Simulation summary

[PET-OMat-S (machine-learned potential)] Zr2CN (space group P4/mmm), neutral C interstitial, 32-atom cell, from the pure elements: E_f = 4.42 eV
[DFT (r2SCAN)] Mg₄Zn₃O₇ (space group C2/m), neutral zinc vacancy (V_{Zn}) (site 2 of 2), 56-atom cell (remark: doubtful: the moment doesn't fit the electron count, so bands are partly filled on this k-mesh): total magnetization of the cell = 0.667 Bohr magnetons, highest spin magnetic moment among all atomic sites = 0.137 Bohr magnetons
[optB88-vdW] WAl2 (space group Cmmm), (100) surface, 7.3 Å film (remark: doubtful: it includes the strain energy of another functional's geometry): surface energy per unit area = 1.77 J/m²
[r²SCAN+D3(BJ)] InSbSTe₂ (space group R3m): computed bandgap = 0.29 eV
[DFT-PBE] CdHg₄S₅ (space group I4̄m2), (100) facet, 6.4 Å film: EA = 4.70 eV
[DFT (r2SCAN)] Al₄PAs₂Sb (space group P3m1), (112̄0) facet, 10.2 Å film: surface energy per unit area = 0.65 J/m²
[HSEsol] In2SbAs (space group P-4m2), neutral Sb vacancy, under +2% of biaxial strain in the (001) plane, 32-atom cell (remark: doubtful: the step to a band edge, which was taken from another method's bands, may not hold here): computed energy of the lowest unoccupied state relative to the highest occupied state = 0.000 eV
[vdW-DF] B2 CoFe, (110) facet, 7.9 Å film: DOS within ~0.2 eV of EF = 0.643 states/eV per atom, spin polarization near the Fermi level = -63.78 %, highest spin magnetic moment among all atomic sites = 2.943 Bohr magnetons
[DFT (r2SCAN)] Ga2NP (space group P3m1), (11-20) surface, 7.0 Å film: EA = 4.10 eV
[DFT-PBEsol] Ag₂Cu₂Al (space group I4mm), (110) facet, 6.3 Å film: mean nearest-neighbour (NN) spacing = 2.530 Å, separation of the film's two opposite outermost atomic planes = 4.486 Å, shortest interatomic distance = 2.420 Å
[B3LYP] K₃RbH₄ (space group Pm3̄m) (remark: doubtful: it includes the strain energy of another functional's geometry): ΔH_mix relative to RbH (Fm3̄m) and KH (Fm3̄m) = 7.589 meV/atom
[DFT-PBEsol] CoNi₂Al₃ (space group Cmmm), (100) facet, 6.1 Å film: surface energy per unit area = 1.89 J/m²
[DFT-PBEsol] Mn₂Co₄GaSi (space group R3̄m), neutral manganese vacancy (V_{Mn}), 32-atom cell: average outward relaxation of the first-neighbor shell around the defect = -0.010 Å, maximum host-atom displacement = 0.045 Å
[DFT-PBEsol] In₄Ga₂Al₃Sb₃As₆ (space group Cm): ρ_calc = 5.088 g/cm^3, mean nearest-neighbour (NN) spacing = 2.542 Å, cell length a = 7.344 Å, b = 12.72 Å, c lattice constant = 10.44 Å, ∠(a, c) of the conventional cell = 90.06 degrees
[LAK] InGa4N5 (space group I-4), Se substituting for N (next to 4 Ga), 1 in 15 (remark: doubtful: it includes the strain energy of another functional's geometry): substitutional energy = 2.55 eV
[DFT-PBEsol] Al₄BSb₅ (space group Imm2) (remark: doubtful): conduction-band effective mass = 0.15 mₑ
[DFT (r2SCAN)] KLaTi2O6 (space group P4/mmm), Ba substituting for La, 1 in 4: cell length a = 3.921 Å, c lattice constant = 7.862 Å, mean distance between the dopant and its 12 nearest neighbours = 2.778 Å, ΔV/V (per-atom volumes) = 1.081 %
[DFT-PBEsol] Zn₂SeTe (space group P4̄m2), neutral selenium-on-tellurium antisite defect (Se_{Te}), 32-atom cell: average outward relaxation of the first-neighbor shell around the defect = -0.130 Å, maximum host-atom displacement = 0.131 Å
[DFT-PBE] Ge4Te3Se, sheet: ΔE_mix vs. isostructural 2D GeSe and 2D GeTe = 5.914 meV/atom
[DFT (LDA)] GeSiCSn (space group P3m1), (112̄0) facet, 5.6 Å film: DOS within ~0.2 eV of EF = 0.356 states/eV per atom
[SevenNet-l3i5 (machine-learned potential)] YNbO4 (space group P2/c), neutral Y vacancy, 24-atom cell, from the pure elements: E_f = 12.77 eV
[DFT-PBEsol] TlIn2P3 (space group P3m1), (11-20) surface, 6.3 Å film: mean nearest-neighbour (NN) spacing = 2.537 Å, separation of the film's two opposite outermost atomic planes = 4.750 Å, shortest interatomic distance = 2.510 Å
[DFT (r2SCAN)] SiGe3O8 (space group C2), neutral O vacancy (site 3 of 4), 24-atom cell: average outward relaxation of the first-neighbor shell around the defect = -0.282 Å, maximum host-atom displacement = 0.394 Å
[DFT-PBE] Au (space group Fm-3m), Ga substituting for Au, 6.25% Ga (remark: doubtful: the k-mesh, or the interpolation on it, may be too coarse): DOS within ~0.4 eV of EF = 0.315 states/eV per atom